SevenNet-0 (machine-learned potential) run on CsScGeBr6 (P312, no. 149), pressurized to 2 GPa finished: mean atomic volume = 34.8 Å3/atom